- Sr2BiGaS5 (space group Cmc21): r2SCAN+rVV10 (remark: without LO-TO splitting) highest phonon wavenumber at q = 0 (without LO–TO splitting) 392 cm⁻¹